With rVV10, we obtain for a neutral Te vacancy (site 3 of 7) in Bi2Sb4S2Te7 [P3m1] (45-atom cell, from the pure elements) a formation energy of 1.36 eV.
With r2SCAN, we obtain for the neutral oxygen self-interstitial in AlScLu₂O₆ [R3, no. 146] (supercell size: 40 atoms, reference: pure elements) a formation energy of 0.58 eV.